{"formula": "LiMnPO5", "sg": "P-1", "xc": "DFT (PBEsol)", "average electron effective mass [m_0]": 1.11}
{"formula": "cesium hexafluorostannate (Cs2SnF6)", "sg": "No. 225", "xc": "DFT-LDA", "average electron effective mass [m_0]": 0.71}
{"formula": "CsClF6", "sg": "No. 148", "xc": "mBJ", "remark": "doubtful", "average electron effective mass [m_0]": 5.61}
{"formula": "In2AsPS6", "sg": "No. 59", "xc": "r2SCAN meta-GGA", "average electron effective mass [m_0]": 1.07}
{"formula": "Mg6SnO8", "sg": "No. 225", "case": "under biaxial strain of -1.5% in the (001) plane", "xc": "r2SCAN meta-GGA", "average electron effective mass [m_0]": 0.37}
{"formula": "SrCu2SiS4", "sg": "P-42c", "case": "at 3 GPa", "xc": "DFT (PBEsol)", "remark": "doubtful", "average electron effective mass [m_0]": 0.28}
{"formula": "t-selenium", "xc": "mBJ", "average electron effective mass [m_0]": 0.42}
{"formula": "RhC6N6H3", "sg": "No. 162", "case": "+2.4% biaxial (0001) strain at constant perpendicular cell length", "xc": "DFT (PBEsol)", "average electron effective mass [m_0]": 1.94}